Compound  Functional  Cohesive energy of the solid [eV atom⁻¹]
delafossite CuInO$_{2}$  AFQMC  4.322